{"formula": "K2MgZrSeS3", "sg": "Pm", "xc": "PBEsol", "remark": "doubtful", "hole effective mass (harmonic mean over directions) [m₀]": 0.685}
{"formula": "In7Pd3", "sg": "#229", "case": "Na incorporated on the In sublattice (Na(In)) (7-fold site), substitution level 1/28", "xc": "LDA", "remark": "doubtful: it includes the strain energy of another functional's geometry", "substitution energy E_sub [eV]": 0.8}